At the HSE06 ΔSCF on r2SCAN+rVV10 geometries level, a surface In atom (bonded to 4 O, and to F of the adsorbate; 1.2 Å below the adsorbate-free surface's top heavy atom) beside reacted ClF3 (split into ClF2 (on In and O) and F (on Zn)) on InGaZnO4 (amorphous, bare surface) (adsorbate coverage of 0.86 per nm²) (remark: its lab check passed, but had no case like this; one small patch, and a learned potential made the glass; other products may be lower) shows an In 3d5/2 BE shift from the substrate signal of 0.78 eV.
At the r2SCAN ΔSCF on r2SCAN+rVV10 geometries level, a surface In atom (bonded to 3 O and 3 F; 1.5 Å below the surface's top heavy atom) of bixbyite In2O3(111) fluorinated to 3.4 bridge-bonded F atoms nm⁻² (remark: its lab check passed, but had no case like this) shows an In 3d5/2 BE shift from the substrate signal of 0.95 eV, an In 3d5/2 initial-state shift vs. the substrate line of 0.64 eV and an In 3d5/2 final-state shift vs. the substrate line of 0.31 eV.
According to PBEsol ΔSCF on r2SCAN+rVV10 geometries, an In atom (in CH3In; bonded to C, and to 3 Ru of the surface) of reacted InMe3 (split into CH3In (on Ru) and 2 × CH3 (on Ru)) on Ru(0001), with a quarter layer of O in hcp hollows (2×2) (coverage 0.99 per nm²) (remark: not checked against measurements; other products may be lower) has a core-level In 3d5/2 binding-energy shift (relative to In bonded to 3 C in gaseous InMe3, after adding the adsorbate-free surface's work function) of -1.21 eV.
At the r2SCAN ΔSCF on r2SCAN+rVV10 geometries level, an In atom (bonded to 3 C, and to N of the surface) of intact adsorbed InMe3 on Si(100)-(2×1) with one NH2 and one H coadsorbed on each dimer in a non-alternating arrangement along the row (adsorbate coverage of 0.85 per nm²) (remark: not checked against measurements) shows a ΔCEBE(In 3d5/2) relative to In bonded to 3 C in gas-phase InMe3 of -2.67 eV, an initial-state part of the In 3d5/2 shift (relative to In bonded to 3 C in gaseous InMe3) of -1.23 eV and a final-state (screening) part of the In 3d5/2 shift (relative to In bonded to 3 C in gaseous InMe3) of -1.44 eV.